We ran HSE06 on Sr2HfSe4 (space group Pbca) and found that its theoretical band gap Eg is 1.90 eV.